1. Cd2Cu4Si2Te5S3 [No. 1]: DFT (r2SCAN) E_mix (ref. Cu2CdSiS4 and Cu2CdSiTe4, both Pmn21) 45.08 meV atom⁻¹
2. Cu2CdSiTe3S [Pc]: DFT-PBEsol E_mix (ref. Cu2CdSiS4 and Cu2CdSiTe4, both Pmn21) 22.34 meV atom⁻¹